DFT results

Crystal & Case & Theory & Remark & Valence-band shift ΔEv relative to the undoped crystal, aligned at the host cores [eV] & Spectral weight PKm(k) of the valence band edge state [%] & Mo-projected weight of the valence-band edge [%] & Spin splitting at the top of the valence band (E_minority − E_majority) [eV] & ΔEC on doping (host-core aligned) [eV] & Remaining spectral weight at the bottom of the conduction band [%] \\
\hline
ZnO (space group P6_3mc) doped with 8.8×10²⁰ cm⁻³ of Mo replacing 2.08% of the Zn atoms & neutral dopants in a periodic supercell, undoped r2SCAN lattice parameters, without SOC & LAK on r2SCAN geometries & not checked against measurements & -0.014 & 84 & 0.2 & 0.003 & -0.027 & 98 \\